DFT results

* PbSnO2, sheet, +3.2% biaxial strain in its plane: PBE0@PBE E_vac − E_VBM 5.57 eV
* Sb2Br2ClI3, 2D sheet: PBEsol+D3 (remark: doubtful) E_vac − E_VBM 6.10 eV
* SnSb2Te4, sheet, +0.8% biaxial strain in its plane: GGA-PBE E_vac − E_VBM 5.01 eV
* NbOBrI, 2D sheet: PBE0@PBE E_vac − E_VBM 6.22 eV
* WMoTe4, 2D sheet, biaxial in-plane strain ε = +1.6%: r²SCAN E_vac − E_VBM 5.03 eV
* CrI3, 2D sheet: PW91 E_vac − E_VBM 5.86 eV
* InGaS2, 2D sheet, biaxial in-plane strain ε = -2%: GGA-PBE (remark: doubtful) E_vac − E_VBM 6.31 eV
* In4TeSe2S, sheet: GGA-PBEsol (remark: doubtful) E_vac − E_VBM 5.53 eV